## Co (space group P6_3/mmc, no. 194), cleavage through a sheet of interstitial H in the (0001) plane, 9.56 H atoms/nm² (1 per 2 primitive surface cells), charge-neutral supercell, cleaved between atomic layers 1.98 Å apart
DFT-PBEsol results
largest local moment μ_max for a cleavage gap opened by 0.25 Å without relaxation: 1.66 Bohr magnetons
largest local moment μ_max for a cleavage gap opened by 0.45 Å without relaxation: 1.70 Bohr magnetons
largest local moment μ_max for a cleavage gap opened by 0.5 Å without relaxation: 1.71 Bohr magnetons
largest local moment μ_max for a cleavage gap opened by 0.65 Å without relaxation: 1.73 Bohr magnetons
largest local moment μ_max for a cleavage gap opened by 0.9 Å without relaxation: 1.74 Bohr magnetons
largest local moment μ_max for a cleavage gap opened by 1.4 Å without relaxation: 1.76 Bohr magnetons

## t-HfO2 (space group P42/nmc) co-doped with 6.25% La and 3.12% Si on cation sites plus 1.56% compensating V_O per O site, fully relaxed, single Hf29La2SiO63 SQS
DFT-r2SCAN results
remark: not checked against measurements; the tetragonal cell is distorted, and is tetragonal only on average
pseudocubic lattice parameter, shortest axis: 5.104 Å
bpc (apc ≤ bpc ≤ cpc): 5.126 Å
long-axis lattice parameter of the pseudocubic cell: 5.204 Å

## Si, N in an interstitial position, charge state 0, Cs symmetry
DFT-r2SCAN results
average N–Si bond length (3 bonds of the defect N, 64-site supercell, single k-point): 1.753 Å
net integrated spin magnetization: 1 Bohr magnetons

## orthorhombic (Pca2_1) Hf0.5Zr0.5O2(001) ferroelectric capacitor with Ti-terminated TiN(111) electrodes at zero bias, 8 cation planes thick, ordered alloy, rock-salt TiN strained to fit the film, abrupt single-domain model, polarization counted from cubic fluorite, with 1/6 O removed for each outermost cation at its top interface, polarized toward the top interface, planes counted from the interface that the polarization points away from
r2SCAN+rVV10 results
remark: not checked against measurements
out-of-plane polar cation–anion displacement in cation layer 2: 0.25 Å
out-of-plane polar cation–anion displacement in cation layer 3: 0.26 Å
out-of-plane polar cation–anion displacement in cation layer 4: 0.26 Å
out-of-plane polar cation–anion displacement in cation layer 5: 0.26 Å
out-of-plane polar cation–anion displacement in cation layer 6: 0.25 Å
out-of-plane polar cation–anion displacement in cation layer 7: 0.24 Å

## Si0.5Ge0.5(100)-(2×1):H with one H per dimer atom, surface Si atom (bonded to 3 Ge, and to O of the adsorbate; level with the adsorbate-free surface's top heavy atom) beside reacted butanal (turned into C4H9O (with H from the slab, on Si)), adsorption density 0.82 nm⁻²
HSE06 ΔSCF on r2SCAN+rVV10 geometries results
remark: one random arrangement of the alloy; other products may be lower
BE(Si 2p3/2) relative to E_vac of the surface prior to adsorption (single-line experimental calibration): 104.80 eV
silicon 2p3/2 core-electron binding energy shift (ΔCEBE) from the same level in the substrate: 0.79 eV

## α-quartz SiO2(0001) with 9.7 geminal silanols per nm², then modified (added HCl: 0.7 per nm²), recoil ejection of HCl from the surface, kick along the outward normal to the group HCl as a whole, which has no covalent bonds to the surface and whose Cl is outermost, 1.44 nm² cell at 0 K, one trajectory after a recoil of 0.4004 eV
r2SCAN molecular dynamics results
largest displacement of any substrate atom when the HCl fragment breaks free of the surface: 1.20 Å

## the reaction Nb(CH3O)4* → Nb(CH3O)3* + CH3O* on Si-terminated NbSi2(10-12)
optB88-vdW//rev-vdW-DF2 results
remark: this method puts whole depositions too far uphill
ΔEr (each adsorbed species calculated separately): -0.41 eV

## CF2CH2OH⁻ + F dissociation channel of gas-phase CF3CH2OH⁻ (a loose complex of fragments), parent molecule: 2,2,2-trifluoroethanol
ωB97M-V//ωB97X-D3(BJ) results
remark: not checked against measurements; the ion is at best metastable
0 K dissociation energy: 3.90 eV